GGA-PBEsol gives In2Ga3P5 (R3m) (remark: without LO-TO splitting) a highest phonon wavenumber at q = 0 (without LO–TO splitting) of 373 cm⁻¹.
r2SCAN meta-GGA predicts that HgTl2Cl2 (I4/mmm) (remark: without LO-TO splitting) has a highest phonon wavenumber at q = 0 (without LO–TO splitting) of 142 cm⁻¹.